Calculated properties

SevenNet-0 (machine-learned potential) predicts that AuNaO₈Re₂ (space group I-4) has an enthalpy of formation of -1.4 eV/atom.
PBE predicts that Fe₂I₂O₅Sr₃ (space group I4/mmm) (remark: doubtful: it includes the strain energy of another functional's geometry) has an enthalpy of formation of -2.0 eV/atom.
LDA predicts that CoNiSi₂ (space group Pmc2₁) (remark: doubtful: it includes the strain energy of another functional's geometry) has an enthalpy of formation of -0.6 eV/atom.
PET-MAD-S 1.6 (machine-learned potential) gives CdS₂Zn (space group P3m1) (P3m1 atomic arrangement with 38% mixed pairs) an enthalpy of formation of -0.9 eV/atom.
MACE-MPA-0 (machine-learned potential) gives ZnCd3O4 (space group P-43m) an enthalpy of formation of -1.2 eV/atom.
r²SCAN+rVV10 gives S₄SnTi (space group P2/m) an enthalpy of formation of -1.0 eV/atom.
PBE gives AuRhSn₂ (space group P-3m1) an enthalpy of formation of -0.3 eV/atom.
In the lab, InP (F-43m) shows a formation enthalpy of -88.7 kJ/mol (298 K). LDA gives B1 InP an enthalpy of formation of 0.0 eV/atom.
r²SCAN+rVV10 predicts that GeSe₄Sn (space group P-3m1) (remark: doubtful: it includes the strain energy of another functional's geometry) has an enthalpy of formation of -0.3 eV/atom.
PET-OMAD-S (machine-learned potential) predicts that N₂SiZn (space group R3m) has an enthalpy of formation of -0.6 eV/atom.
r2SCAN predicts that Ga₂NP (space group P-3m1) (remark: doubtful: it includes the strain energy of another functional's geometry) has an enthalpy of formation of 0.1 eV/atom.
MACE-MPA-0 (machine-learned potential) gives BeTe₄Zn₃ (space group Cc) an enthalpy of formation of -0.5 eV/atom.